Calculated properties

ordered W0.5Mo0.5S2 in Amm2 | r2SCAN+rVV10 and r2SCAN | Raman shift of the strongest line 422 cm-1 | Raman peak area percent (strongest line) 39 | scattering efficiency of the strongest Raman-active phonon 1400 ×10⁻⁹ per cm per sr | differential Raman cross section per unit volume summed over all lines 3700 ×10⁻⁹ per cm per sr | directionally averaged high-frequency permittivity 10.95